Simulation summary

[r²SCAN] potassium nitride KN₃ (P2/m, #10): energy above competing phases = 24 meV/atom
[r2SCAN+rVV10] cesium potassium arsenide Cs₂KAs (P6₃/mmc, #194): energy above competing phases = -6 meV/atom
[r²SCAN] CaSe (P63/mmc): energy above competing phases = 157 meV/atom, cohesive energy = 4.47 eV/atom; vs lab value: CaSe (Fm-3m): cohesive energy 4.01 eV per atom
[r2SCAN+rVV10] lithium zinc aluminum telluride LiZn₂AlTe₄ (I-42m, #121): energy above competing phases = 8 meV/atom
[r²SCAN] Zr5Sn3B (P63/mcm): energy above competing phases = -32 meV/atom, states at Fermi level = 0.54 per eV per atom
[r2SCAN+rVV10] Ba5(Se3)(HF2)2F6 (P1): energy above competing phases = 43 meV/atom
[r2SCAN+U] nickel iron oxide NiFe₂O₄ (P-1, #2): energy above competing phases = 27 meV/atom
[r²SCAN] CoB₂O₄ (Imm2, #44): energy above competing phases = 45 meV/atom
[r²SCAN] AlSbO₄ (P2/c, #13): energy above competing phases = 11 meV/atom
[r²SCAN] K₃Ni₆Ge₂P₄ (Cm, #8): energy above competing phases = 15 meV/atom, states at Fermi level = 0.30 per eV per atom
[r2SCAN+rVV10] TlCuSb₂Te₄ (Cmc2₁, #36): energy above competing phases = 37 meV/atom
[r²SCAN] magnesium indium sulfide MgIn₂S₄ (P3m1, #156): energy above competing phases = 80 meV/atom